Simulation summary

1. C3NTi4 (Pm-3m), substitutional P on the N site, 1 out of 4: LDA N(E) within ~0.4 eV of E_F 0.274 states/eV per atom
2. Ga5Sr(11-20) surface (P6/mmm), slab thickness = 4.6 Å: r²SCAN nearest-neighbor distance averaged over all atoms 2.773 angstrom, film thickness (nucleus to nucleus) 2.410 angstrom, minimum nearest-neighbour distance 2.588 angstrom
3. FeNTi3(110) surface (Cmcm), slab thickness = 8.6 Å: HSE (remark: doubtful: it includes the strain energy of another functional's geometry) surface energy γ 2.63 J/m2
4. Ga2N7Sc5(100) surface (C2/m), slab thickness = 9.8 Å: r²SCAN IP 5.09 eV
5. Au2CTi2(10-11) surface (R-3m), slab thickness = 10.5 Å: GGA-PBEsol surface energy γ 1.76 J/m2
6. Ga2SbZr5 (Fmmm), substitutional Ge on the Sb site, 1 out of 4: GGA-PBEsol substitution energy E_sub 0.27 eV
7. Ni3PtSi4 (P21/m): r²SCAN a-axis length 5.240 angstrom, b lattice parameter 3.401 angstrom, unit-cell parameter c 11.42 angstrom, D_calc 7.891 g/cm3, nearest-neighbor distance averaged over all atoms 2.300 angstrom, angle β between the conventional lattice vectors a and c 90.25 deg
8. ordered Sn0.5Si0.3Ge0.2 (Cm): SevenNet-0 (machine-learned potential) cell volume per atom 28.2 Å³/atom
9. IrPdNi2Si2 (P4mm), neutral Pd-on-Ir antisite, 24-atom cell: mTASK N(E) within ~0.4 eV of E_F 0.274 states/eV per atom
10. O6Ta2V (C2/m), substitutional Cl on the O site (next to 1 Ta), 1 out of 24: HSE a-axis length 9.997 angstrom, b lattice parameter 3.761 angstrom, unit-cell parameter c 6.862 angstrom, mean distance between the dopant and the closest atom 2.438 angstrom, relative variation of the volume per atom 2.446 %
11. Cr2Pt6B, (111) film, about 14 Å thick (on the ordered crystal's own axes), with Mo for the outermost Cr: GGA-PBEsol magnetization M 0.66 μB/atom
12. L12 Rh3Ta, substitutional Al on the Rh site, 16.7% Al substitution: r²SCAN N(E) within ~0.4 eV of E_F 0.490 states/eV per atom
13. HfSnTe4 (Cmc21), substitutional Se on the Te site (site 4 of 4), 1 out of 24: r²SCAN+D3(BJ) substitution energy E_sub -0.39 eV
14. CsLaTe2 (R-3m): GGA-PBEsol elastic constant C13 18.73 GPa, elastic constant C33 45.44 GPa, elastic constant C44 17.43 GPa, Voigt-Reuss-Hill Poisson ratio ν_VRH 0.272, isotropic aggregate V_P 2.954 km/s, v_t (polycrystal) 1.654 km/s
15. BiSb3Sn2Te8 (Cm), neutral Te-site vacancy (site 6 of 8), 42-site supercell, all Δμ = 0 relative to the elemental phases: HSE (remark: doubtful: it includes the strain energy of another functional's geometry) formation enthalpy 1.60 eV
16. O5PW (C2/c): OFR2 N(E) within ~0.4 eV of E_F 0.408 states/eV per atom